Calculated properties

r²SCAN predicts that interstitial C near the interface of SiO2 on the polar faces of 4H-SiC (model 3) (3.6 Å into the 4H-SiC from interface 2, the C face, (000-1), of 4H-SiC against SiO2, bonded to 1 C + 3 Si at charge +2, bonded to 1 C + 3 Si at charge -2) (remark: one site in one model; shallow levels aren't counted; includes a wider rearrangement of the stack; its depth differs with its charge) has an equilibrium defect charge at EF − EV = 0, referenced to the 4H-SiC valence band of 2 e and a stable charge state at the CBM of 4H-SiC of -2 e. HSE gives the carbon interstitial (C_i) in the vicinity of the Al2O3–4H-SiC(0001) interface (3.6 Å into the 4H-SiC from interface 2, the C face, (000-1), of 4H-SiC against Al2O3, bonded to 1 C + 3 Si at charge +2, bonded to 1 C + 3 Si at charge -2) (remark: one site in one model; shallow levels aren't counted; includes a wider rearrangement of the stack) an equilibrium defect charge at EF − EV = 0, referenced to the 4H-SiC valence band of 2 e and a stable charge state at the CBM of 4H-SiC of -2 e.